zincblende BP, platinum on the boron site; DFT (r2SCAN); platinum Bader net charge at a total defect charge of +2 -0.46 e; platinum Bader net charge at a total defect charge of +1 -0.49 e; platinum Bader net charge at a total defect charge of 0 -0.57 e; platinum Bader net charge at a total defect charge of -1 -0.70 e
Al7BN8 (Cm), barium on the boron site, alloy with an ordered atomic arrangement; DD-RSH-CAM (remark: this charge state isn't settled); shortest Ba–N separation, defect charge 0 2.40 Å; Δr(Ba) from the lattice site, q = 0 0.08 Å; shortest Ba–N separation, defect charge -1 2.47 Å; Δr(Ba) from the lattice site, q = -1 0.06 Å
theta-Al2O3 (C2/m), magnesium on the aluminum site, charge 0, spin 1/2, on the Al site with 6 O at a mean 1.93 Å, about C1 symmetry, nucleus: O with 2 Al at 1.72 to 1.73 Å and 1 Mg at 1.96 Å, 2.85 Å from the atom with the most spin; r²SCAN on HSE06 geometries (remark: HSE06, which gave the structure, may spread the hole too far); oxygen-17 quadrupole coupling constant (QCC) 2.34 MHz; atomic spin population (Voronoi partitioning) 0.060 electrons
P_Si with additional H near the interface of HfO2/SiO2 on strained Si0.75Ge0.25(001) (strained to Si), 7.3 Å beneath interface 1 in Si0.75Ge0.25, upper (001) Si0.75Ge0.25–SiO2 interface; DFT (r2SCAN) (remark: one site in one model; a metastable level in HSE06; the passivant doesn't stay bonded at the defect; the same calculation in HSE06 missed its lab check); (+2/+1) charge transition level above the VBM of Si0.75Ge0.25 0.04 eV
zinc and tin co-doped AlN, hexagonal BN-like polymorph with planarity enforced, 4.17% and 4.17% of cation sites respectively, fully relaxed, single Al44Zn2Sn2N48 SQS; r²SCAN+rVV10; average effective coordination number of N 4.6; mean N bond length 1.954 Å
polar orthorhombic (Pca21) Hf0.5Zr0.5O2 with Ba on 3.12% of the cation sites and compensating vacancies on 1.56% of the O sites, ε = +2% (biaxial), (111) film, Zr16Hf15BaO63 SQS supercell, uniform P reversal, oxygen moving across the cation planes via a Pbcm structure; DFT (r2SCAN) (remark: the same calculation in r2SCAN+rVV10 missed its lab check; real films switch at far lower fields); intrinsic coercive field from max. dE/dP along the path, forward switching 17.0 MV/cm; intrinsic coercive field for backward switching, from the steepest slope of the energy path 15.7 MV/cm
a-In-Zn-O (cation ratio In:Zn = 1:3), O atom (bonded to 4 Zn; 2.83 Å from the defect) at an O vacancy holding two H (charge 0; as two H on metals; the missing O was bonded to 3 In and 1 Zn; nearest metals In at 1.7 Å, Zn at 2.3 Å, In at 2.4 Å, In at 2.7 Å and In at 3.6 Å); DFT (r2SCAN) (remark: such values missed their lab check; a learned potential made the glass); C_Q(¹⁷O) 2.77 MHz; asymmetry parameter η of the electric field gradient tensor 0.47
hydroxylated wurtzite ZnO(0001) (5.6 bridging OH nm⁻²), reaction OH* + N2H4 → NHNH2* + H2O (surface group's replacement), slab model with a 1.08 nm² lateral cell; transition-state theory on ωB97M-V//r²SCAN+rVV10 (remark: not checked against measurements; a more strongly bound state lies off this path; the polar slab has an unscreened field; the product isn't quite the equation's; the products lie above the transition state); log10 k (s⁻¹) for barrier crossing from the adsorbed state, 100 °C 9.6; log10 k (s⁻¹) for barrier crossing from the adsorbed state, 200 °C 10.1; log10 k (s⁻¹) for barrier crossing from the adsorbed state, 300 °C 10.5; log10 k (s⁻¹) for barrier crossing from the adsorbed state, 400 °C 10.8